Computed values

With DFT-HSE06, we obtain for Ga₃In₂Bi₅ in No. 119 (+2.4% equibiaxial strain in (100)) a density of states within about 0.2 eV of the Fermi energy of 0.059 states/eV per atom, a total energy per atom referenced to zero strain of 9.184 meV per atom and an average in-plane normal stress (+ tensile, − compressive) of 1.726 GPa. Calculations on WRu₂Ni in No. 123 with DFT-r2SCAN yield a density of states within about 0.2 eV of the Fermi energy of 0.523 states/eV per atom and a mean magnitude of the group velocity on the Fermi surface of 5.034 10⁵ m/s. With DFT-r2SCAN, we obtain for NbRe4 in I4/mmm a density of states within about 0.2 eV of the Fermi energy of 0.853 states/eV per atom, a direction-averaged Drude plasma frequency of 7.714 eV, a basal-plane Drude plasma energy ħω_p of 8.044 eV, an intraband plasma energy for polarisation parallel to the c axis of 7.007 eV, a direction-averaged ρλ of 5.711 10⁻¹⁶ Ω m² and a ρ_0λ within the basal plane of 5.170 10⁻¹⁶ Ω m². With revTPSS, we obtain for CaZnAl4 in F-43m (on the lattice of CaMgAl4) a density of states within about 0.2 eV of the Fermi energy of 0.470 states/eV per atom. With DFT-PBEsol, we obtain for CuInAg in P21/m a density of states within about 0.2 eV of the Fermi energy of 0.255 states/eV per atom, a direction-averaged Drude plasma frequency of 7.973 eV and a direction-averaged ρλ of 9.849 10⁻¹⁶ Ω m². Calculations on ZrPtAg in No. 107 (lattice fixed to that of TiPtAg) with OFR2 yield a density of states within about 0.2 eV of the Fermi energy of 0.382 states/eV per atom and a mean magnitude of the group velocity on the Fermi surface of 5.430 10⁵ m/s. Calculations on Ni₂GaGe in No. 194 with DFT-r2SCAN yield a density of states within about 0.2 eV of the Fermi energy of 0.304 states/eV per atom. Calculations on NbTiMo₄ in No. 65 with HISS yield a density of states within about 0.2 eV of the Fermi energy of 0.454 states/eV per atom. With DFT-PBEsol, we obtain for Co₂AlSi₂ in No. 164 (+0.75% equibiaxial strain in (10-10)) a density of states within about 0.2 eV of the Fermi energy of 0.294 states/eV per atom, a total energy per atom referenced to zero strain of 1.777 meV per atom and an average in-plane normal stress (+ tensile, − compressive) of 3.101 GPa. Calculations on Ba₂SrCd₂ in No. 164 with LDA (VWN) yield a density of states within about 0.2 eV of the Fermi energy of 1.229 states/eV per atom. Calculations on Ti2AlN in P63/mmc (-2% uniaxial strain along [1-100]) with HISS yield a density of states within about 0.2 eV of the Fermi energy of 0.332 states/eV per atom, a total energy per atom referenced to zero strain of 5.668 meV per atom and a tension-positive uniaxial stress of -7.285 GPa. With DFT-PBEsol, we obtain for Ru₄NiPdAl₄ in No. 38 (under uniaxial strain of -1% in the [001] direction) a density of states within about 0.2 eV of the Fermi energy of 1.083 states/eV per atom, a total energy per atom referenced to zero strain of 0.500 meV per atom and a tension-positive uniaxial stress of -1.303 GPa. Experiment gives FeP (Pnma) an ordered moment of 0.46 μB (for Fe, 4.2 K, Fe I site). Calculations on FeP in No. 109 with HSEsol yield a density of states within about 0.2 eV of the Fermi energy of 0.244 states/eV per atom, a spin polarization around the Fermi energy of -11.80 % and a maximum local spin moment of 1.857 μB. Calculations on AgAuS2 in C2/m (+1% uniaxial strain along [100]) with DFT (LDA) yield a density of states within about 0.2 eV of the Fermi energy of 0.171 states/eV per atom, a mean magnitude of the group velocity on the Fermi surface of 4.737 10⁵ m/s, a total energy per atom referenced to zero strain of 0.136 meV per atom and a tension-positive uniaxial stress of 0.279 GPa. With DFT-HSE06, we obtain for LaRu₂SiAs in No. 107 (+1% equibiaxial strain in (001)) a density of states within about 0.2 eV of the Fermi energy of 0.321 states/eV per atom. With PBEsol+SOC, we obtain for HfZrSiP in No. 160 a density of states within about 0.2 eV of the Fermi energy of 0.688 states/eV per atom and a mean magnitude of the group velocity on the Fermi surface of 2.861 10⁵ m/s. With DFT-HSE06, we obtain for MnNiCu₂ in No. 119 a density of states within about 0.2 eV of the Fermi energy of 0.257 states/eV per atom, a spin polarization around the Fermi energy of -8.02 % and a maximum local spin moment of 4.209 μB. Calculations on ScRh₃ in No. 221 with vdW-DF3-opt2 yield a density of states within about 0.2 eV of the Fermi energy of 0.948 states/eV per atom and a mean magnitude of the group velocity on the Fermi surface of 3.960 10⁵ m/s. Calculations on Ti2IrSi3 in P4/mmm with DFT-r2SCAN yield a density of states within about 0.2 eV of the Fermi energy of 0.495 states/eV per atom, a direction-averaged Drude plasma frequency of 4.113 eV, a basal-plane Drude plasma energy ħω_p of 4.324 eV, an intraband plasma energy for polarisation parallel to the c axis of 3.653 eV, a direction-averaged ρλ of 13.58 10⁻¹⁶ Ω m² and a ρ_0λ within the basal plane of 11.99 10⁻¹⁶ Ω m². With DFT-r2SCAN, we obtain for Y₂In₂S in No. 166 a density of states within about 0.2 eV of the Fermi energy of 0.580 states/eV per atom. Calculations on Sc₃As₂S in No. 71 with DFT-r2SCAN (remark: doubtful: the average over energy may be far from the value at the Fermi level itself, and can even change the other way) yield a density of states within about 0.2 eV of the Fermi energy of 0.293 states/eV per atom. Calculations on MgTiRu2 in P4/mmm with PBEsol+SOC yield a density of states within about 0.2 eV of the Fermi energy of 0.971 states/eV per atom and a mean magnitude of the group velocity on the Fermi surface of 3.687 10⁵ m/s. With DFT-r2SCAN, we obtain for LaPt₂Cd₂ in No. 139 a density of states within about 0.2 eV of the Fermi energy of 0.464 states/eV per atom, a direction-averaged Drude plasma frequency of 4.774 eV, a basal-plane Drude plasma energy ħω_p of 4.526 eV, an intraband plasma energy for polarisation parallel to the c axis of 5.233 eV, a direction-averaged ρλ of 14.84 10⁻¹⁶ Ω m² and a ρ_0λ within the basal plane of 16.28 10⁻¹⁶ Ω m². Calculations on Cu₅Al in No. 189 with DFT-r2SCAN yield a density of states within about 0.2 eV of the Fermi energy of 0.277 states/eV per atom, a direction-averaged Drude plasma frequency of 8.018 eV, a basal-plane Drude plasma energy ħω_p of 7.585 eV, an intraband plasma energy for polarisation parallel to the c axis of 8.821 eV, a direction-averaged ρλ of 8.200 10⁻¹⁶ Ω m² and a ρ_0λ within the basal plane of 9.032 10⁻¹⁶ Ω m².